First-principles data

Te2SnO6 (P21/c), on the lattice of Te2TiO6 / PW91 / calculated Eg 3.6 eV
monoclinic manganous pyrophosphate (Mn2P2O7) (P2_1/c, No. 14), -0.8% (001) biaxial strain / LDA (remark: not the ground state; doubtful) / calculated Eg 1.1 eV
monoclinic CdPdP4 (Pc, No. 7) / HSEsol / calculated Eg 0.7 eV
hexagonal Ge2Sb2Te5 (P-3m1) / r2SCAN+rVV10 / calculated Eg 0.2 eV; vs expt.: optical gap = 0.5 eV (hexagonal)
trigonal Te (P3221) / GW (G₀W₀@PBEsol) / calculated Eg 0.4 eV; vs expt.: band gap = 0.33 eV (0 K)
Mg2TiGeO6 (R3), -0.8% biaxial strain in the (0001) plane / GGA-PBE / calculated Eg 3.2 eV
rhombohedral Tl3SbS3 (R3m, No. 160), uniaxially strained by +2.25% along [11-20] / GW (G₀W₀@PBE) / calculated Eg 1.7 eV; vs expt.: unstrained Tl3SbS3 (R3m): band gap = 1.48 eV (direct)
cinnabar (mercuric sulfide) (P3_221, No. 154), -2% (0001) biaxial strain / GW (G₀W₀@PBE) / calculated Eg 1.7 eV; vs expt.: unstrained HgS (α (cinnabar, hexagonal), P3121): band gap = 2.0 eV
bismoclite (bismuthyl chloride) / PBEsol0 / calculated Eg 4.2 eV; vs expt.: band gap = 3.2 eV (indirect)
monoclinic AlGa6As6Sb (Cm, No. 8), under an applied pressure of 1 GPa / LDA / calculated Eg 0.4 eV
cubic Sn3Sb4 (Fd-3m, No. 227), under an applied pressure of 3 GPa / LDA / calculated Eg 0.0 eV
tetragonal Zn2MnBa (P4/mmm, No. 123), AFM, alternating (110) planes / GGA-PBE / calculated Eg 0.0 eV
L12 Pt3Zn (Pm-3m), +1% uniaxial strain along [001] / GGA-PBEsol / calculated Eg 0.0 eV
trigonal Pd6TiGe3Si3 (P3m1, No. 156) / r²SCAN (remark: not the ground state) / calculated Eg 0.0 eV
orthorhombic AuPAsI (Pmm2, No. 25) / r2SCAN+rVV10 / calculated Eg 0.0 eV
rhombohedral Zn3Mg4O7 (R-3m, No. 166) / GGA-PBEsol / calculated Eg 1.9 eV
orthorhombic Ti3TaSi2Ge2 (Pmmm, No. 47) / SCAN / calculated Eg 0.0 eV
orthorhombic ordered AlP0.25As0.5Sb0.25 (Amm2, No. 38), at the lattice parameters of Ga4PAs2Sb / PBE+D3(BJ) / calculated Eg 0.7 eV
monoclinic ordered Cd0.5Zn0.5Ga2O4 (C2/m, No. 12), (001) in-plane biaxial strain of +1%, no out-of-plane cell relaxation / PBE+D3 / calculated Eg 0.6 eV
orthorhombic WSnO5 (Amm2, No. 38) / HSEsol / calculated Eg 1.2 eV
orthorhombic VMo2WS8 (Pmm2, No. 25), +4.5% (001) biaxial strain / LDA / calculated Eg 0.0 eV
tetragonal ordered PbZr0.5Ti0.5O3 (P4mm, No. 99), (001) in-plane biaxial strain of +2.4%, no out-of-plane cell relaxation / HSE / calculated Eg 3.0 eV
PtSO (R3m), on the lattice of NiSO / PBE+D3(BJ) / calculated Eg 0.7 eV
cubic lead titanium oxide (Pm-3m, No. 221) / GGA-PBEsol / calculated Eg 1.6 eV